fluorine substituting for oxygen in amorphous gallium zinc oxide with Ga:Zn = 2:1, O site originally coordinated by three Ga at 1.85, 1.90 and 1.90 Å, Fermi level at the CBM, relative to ½F₂ and ½O₂ by r2SCAN (remark: a learned potential made the glass; not checked against measurements; one site in one model) → formation energy (charge +1) -0.12 eV, formation energy (charge -1) 0.49 eV
Hf₂Si₂O₅N₂ glass, reaction Si-N + NH3 → Si-NH2 + H-N of one molecule with one Si-N bond, one site selected as typical, initial bond length 1.72 Å, attacked Si linked to 2 O and 2 N, leaving-group N to 3 Si at 109° and 128° to the bond being broken by r2SCAN+rVV10 (remark: a learned potential made the glass; other bonds change too; the attacked bond doesn't fully break) → zero-point correction to the transition-state energy (relative to the free gas and the empty glass) -0.01 eV, zero-point correction to the reaction energy (from the free gas and the empty glass) 0.15 eV
reaction AlH3(N(CH3)3)* → AlH2(N(CH3)3)* + H* on Al-terminated γ-TiAl(110) by RPBE//rev-vdW-DF2 (remark: this method puts whole depositions too far uphill) → reaction energy (each species adsorbed separately) -0.29 eV
bixbyite In2O3 [Ia-3], C on O's site, charge +2, C1 symmetry, local vibrational mode: the 2nd highest of 3, mainly a stretch of O-C by RPBE at r2SCAN's lattice (remark: its lab check passed, but had no case like this) → harmonic wavenumber 1249 cm-1
clean (-111)-oriented monoclinic HfO₂ surface, surface O atom (bonded to 2 Hf, and to Si of the adsorbate; level with the adsorbate-free surface's top heavy atom) beside intact adsorbed SiCl4, at a coverage of 0.76/nm² by PBEsol ΔSCF on r2SCAN+rVV10 geometries (remark: its lab check passed, but had no case like this; at best metastable, as a reacted form is lower) → core-level O 1s binding energy (from the vacuum level of the adsorbate-free surface, calibrated to one measured line) 535.99 eV, core-level O 1s binding-energy shift (relative to the substrate's own line) 0.34 eV
Sr adatom on a free-standing 1H-WS₂ monolayer with a V_S2 column vacancy (top and bottom S of the same column missing) by HSE06+rVV10 on r2SCAN+rVV10 geometries (remark: not checked against measurements) → barrier to pass through the sheet from where it lands 8.19 eV
one added water molecule (whole or as two hydroxyls) in amorphous InGaZnO4, at a site beside a void where it rests at charge 0 as two hydroxyls, with O bonded to Zn at 2.09 Å, In at 2.16 Å, In at 2.56 Å, and O bonded to In at 2.16 Å, In at 2.18 Å, Fermi level at the conduction band minimum, against water vapour by HSE06 (remark: a learned potential made the glass; not checked against measurements, and a related check on crystals missed; without dispersion; one site in one model) → formation energy (charge 0) -0.66 eV
pair of neutral K and Co atoms in vacuum, lowest-lying electronic state obtained by scalar-relativistic r2SCAN → highest occupied orbital energy (1.8 Å apart) -3.55 eV, highest occupied orbital energy (2 Å apart) -3.57 eV, highest occupied orbital energy (2.2 Å apart) -3.34 eV, highest occupied orbital energy (2.4 Å apart) -2.89 eV
gas-phase reaction between RhCl₃ and atomic H yielding RhCl₂ and HCl by abstraction by r2SCAN-D4//ωB97X-D3(BJ) (remark: the same calculation in ωB97M-V missed its lab check on activation energies; the saddle lies below the separated products; a ground state's spin is unsure) → activation enthalpy at 298 K (from separated reactants, quartet path) -204.6 kJ/mol
reaction cyclo[CH(SiH3)CHCHCHCH]* → (Cp)* + SiH3* on Si/Ti-terminated C54-TiSi2(131) (axes a < b < c) by rev-vdW-DF2 (remark: this method missed its lab check) → activation barrier from the adsorbed reactant 0.62 eV, energy of the transition state relative to the gas-phase reactant -1.75 eV
clean Ru(0001) surface, reaction CoCp(CO)2 → Co(C5H5)(CO)* + CO* (CoCp(CO)2 = dicarbonyl(cyclopentadienyl)cobalt) at a full inhibitor layer of acetylacetone (enol) (bound by Hacac → C5H7O2* + ½ H2; 2.5 per nm²), less one molecule per cell,, 1.57 nm² supercell by rev-vdW-DF2//r2SCAN+rVV10 (remark: not checked against measurements; its electronic state is in doubt) → reaction energy (from the separated reactants to the adsorbed products) -2.45 eV
MoOCl₄(a) → MoOCl₃(a) + Cl(a) on the Mo(110) surface with a preadsorbed oxygen density of 5.3 atoms/nm², surface cell area 1.12 nm² by optB88-vdW//rev-vdW-DF2 (remark: the same calculation in rev-vdW-DF2 missed its lab check on clean surfaces' barriers; it may split as it lands; the layer rearranges into a higher form than its reference, and a lower one may exist) → reverse activation barrier from the separately adsorbed products 0.89 eV
gas-phase ion-pair formation e⁻ + RhCp(NMe3) → RhCp⁻ + NMe3⁺ + e⁻ by ωB97M-V//ωB97X-D3(BJ) (remark: not checked against measurements) → thermochemical threshold energy at 0 K 8.32 eV
gaseous Se(NMe2)⁺, singlet, cation of: (dimethylamido)selenium by B2GP-PLYP-D3(BJ)//ωB97X-D3(BJ) → electronic energy of the triplet relative to the singlet 0.53 eV
In-doped layered hexagonal GaN (33.3% of cation sites, layers held flat), epitaxially strained to the (0001) plane of the wurtzite phase at +3% biaxial strain, single Ga₃₂In₁₆N₄₈ SQS by r2SCAN+rVV10 → effective coordination number of Ga 3.3, mean bond length of Ga 1.921 Å, effective coordination number of In 4.0, mean bond length of In 2.133 Å, effective coordination number of N 3.2, mean bond length of N 1.966 Å
gas-phase reaction Ru(acac)2(CO)2 → Ru(acac)2(CO) + CO, acac: acetylacetonato by ωB97M(2)//PBE0-D3(BJ) (remark: this method missed its lab check) → bond dissociation enthalpy at 298 K 173.2 kJ/mol
pair of neutral Cl and Te atoms in vacuum, lowest state found, referenced to the free atoms by scalar-relativistic ωB97M-V (remark: not checked against measurements) → interaction energy (0.6 Å apart) 947.9 eV, interaction energy (0.7 Å apart) 567.2 eV, interaction energy (0.8 Å apart) 353.3 eV, interaction energy (0.9 Å apart) 230.8 eV, interaction energy (1 Å apart) 155.2 eV, interaction energy (1.1 Å apart) 105.6 eV
the reaction SiCl(CH3)3* → Si(CH3)3* + Cl* on Ir(111) by harmonic transition-state theory on optB88-vdW//rev-vdW-DF2 (remark: the same calculation in rev-vdW-DF2 missed its lab check on barriers) → log10 of the forward rate constant in s⁻¹ (200 °C) 3.4, log10 of the forward rate constant in s⁻¹ (300 °C) 4.9, log10 of the forward rate constant in s⁻¹ (400 °C) 6.0, log10 of the backward rate constant in s⁻¹ (300 °C, per site at unit coverages) 0.2, log10 of the reaction probability per collision from the gas (300 °C) -5.2
Cl⁻ production by DEA to gas-phase RuCl₂Br₂ with RuClBr₂ as the neutral fragment by ωB97M-V//ωB97X-D3(BJ) (remark: not checked against measurements) → thermochemical threshold energy at 0 K -1.16 eV
monoclinic ZrO2 [P21/c], Al on Zr's site, charge 0, spin 1/2, about C1 symmetry, nucleus: Al with 6 O at 1.86 to 2.11 Å, part of the defect, 2.11 Å from the atom with the most spin by DD-PBE0 on HSE06 geometries (remark: a lower, rearranged state exists; the isotropic part lacks core polarization) → isotropic ²⁷Al hyperfine coupling a -15.2 MHz, axial ²⁷Al hyperfine coupling b (A∥ = a + 2b) 0.84 MHz
amorphous In-Ga-Zn oxide (In:Ga:Zn = 1:3:2), O atom (bonded to 1 Ga and 2 Zn; 3.64 Å from the defect) at an O vacancy holding one H (charge -1; as H on metal; the missing O was bonded to 3 Ga and 1 Zn; nearest metals Ga at 2.0 Å, Ga at 2.2 Å, Ga at 2.4 Å, Zn at 2.4 Å and Ga at 3.0 Å) by r2SCAN (remark: not checked against measurements; a learned potential made the glass; it may ionize in a larger cell; metals trap two of the electrons, and in HSE06 such forms are almost never as stable as charge +1; includes a lasting rearrangement of the glass; without the cell's charged background, about 0.2 eV higher per unit of positive charge; with the core hole its sign may differ) → initial-state O 1s binding-energy shift (relative to its element's mean in the defect-free film) -0.14 eV, initial-state O 1s binding-energy shift (relative to the same atom without the defect) 0.09 eV
reaction Rh(C2H4)2(acac)(g) + 3 Zn(C2H5)2(g) → Rh(s) + 3 Zn(g) + 19/2 C2H4(g) + 2 CO(g) + 7/2 H2(g), acac: acetylacetonate by ωB97M-V with measured sublimation enthalpies (remark: this method missed its lab check) → reaction enthalpy at 298 K 8.09 eV
nickel disilicide, A-type step on the (111) surface, structure: fluorite (C1), reconstruction: none, terrace termination: full Si-Ni-Si layer, step height: one layer, vicinal surface: (335), terrace width: 12.1 Å, edge termination: third lowest in PBEsol energy at mid-range μ, least coordinated atom: Ni (CN 4), Si deficiency relative to bulk and terraces: 1 per period by RPBE on rescaled PBEsol geometries (remark: rough, as it depends on the slab's thickness; such dipoles came out smaller than the few measured ones) → step dipole moment per period (positive if it lowers the work function) 0.139 D
3C-SiC (F-43m) with P on 1.56% of the C sites (7.6×10²⁰ cm⁻³), periodic array of neutral dopants, at the undoped r2SCAN lattice, no spin-orbit coupling by LAK on r2SCAN geometries (remark: not checked against measurements) → Fermi level above the conduction band edge (undoped host with as many electrons in jellium) 0.411 eV
the reaction TiCpCl3* + H* → TiCl3* + CpH* on Al-terminated Al3Ti(110) by rev-vdW-DF2 (remark: this method missed its lab check; the path may rise further; a lower minimum lies just before the saddle; only an estimate, as no saddle converged; the top lies below the separated reactants or products) → activation barrier from the separately adsorbed reactants -0.09 eV
tetragonal (P42/nmc) ZrO2 with Er on 6.25% of the cation sites and compensating vacancies on 1.56% of the O sites, clamped to the polar phase's (001) plane at -2% biaxial strain, in its own lowest orientation, one quasi-random Zr30Er2O63 cell by r2SCAN+rVV10 (remark: not checked against measurements) → mean optical permittivity 5.05
tmeda adsorbed on Co(0001), tmeda: tetramethylethylenediamine by rev-vdW-DF2 → shortest bond from adsorbate N to surface Co 2.28 Å, longest C-N bond length within the adsorbate 1.49 Å, C-C bond length within the adsorbate 1.53 Å
interstitial F at the Si-terminated CoSi₂(111)/Ta-terminated WC-type TaN(0001) coincidence interface, areal solute density 1/0.86 nm⁻², commensurate 7:12 surface cells, θ = 10.9°, ε(TaN) = -2.2%, -2.2% by PBEsol (remark: the same calculation in r2SCAN missed its lab check; an idealized interface, with no sites tried inside the TaN; the conductor would break within itself first) → Rice-Wang change in the work of separation per solute atom (negative if embrittling) (solute on the TaN fracture surface) -3.20 eV
dissociation of SiHF₂I into SiF₂I and H in the gas phase by ωB97M-V//ωB97X-D3(BJ) (remark: not checked against measurements) → bond dissociation energy at 0 K 3.97 eV
one Bi atom on free-standing monolayer 1H-WS2 with two neighbouring S vacancies in the upper face by r2SCAN+rVV10 (remark: this method missed its lab check) → binding energy (at its deepest site, against the free atom, positive if bound) 2.75 eV, energy relative to the free atom (at the transition state for passing through) 5.14 eV, energy relative to bulk Bi (at its deepest site) -0.20 eV, energy relative to bulk Bi (at the transition state for passing through) 7.68 eV, energy relative to an adatom on the pristine sheet (at its deepest site) -2.47 eV, energy relative to an adatom on the pristine sheet (at the transition state for passing through) 5.41 eV
pair of neutral Mn and Sn atoms in vacuum, energies in the center-of-mass system, classical scattering by the repulsive branch of the lowest state identified by scalar-relativistic Hartree-Fock (remark: not checked against measurements) → momentum-transfer cross section (at 100 eV) 4.70 Å², momentum-transfer cross section (at 300 eV) 2.82 Å², momentum-transfer cross section (at 1000 eV) 1.46 Å², momentum-transfer cross section (at 3000 eV) 0.771 Å²
hydroxylated α-cristobalite SiO₂(101) (single silanols, 4.9 OH/nm²), Si atom (in C4H11O2Si; bonded to 2 O and C, and to O of the surface) of the adsorbed product of the step O-Si(nPr)(OMe)2* + H2O → O-Si(nPr)(OH)(OMe)* + MeOH (earlier: Si(nPr)(OMe)3 binds at O-H and loses OMe as MeOH), at a coverage of 0.61/nm² by HSE06 ΔSCF on r2SCAN+rVV10 geometries (remark: its lab check passed, but had no case like this; the product may have lower forms) → core-level Si 2p3/2 binding energy (from the vacuum level of the adsorbate-free surface, calibrated to one measured line) 107.82 eV, core-level Si 2p3/2 binding-energy shift (relative to the substrate's own line) -0.87 eV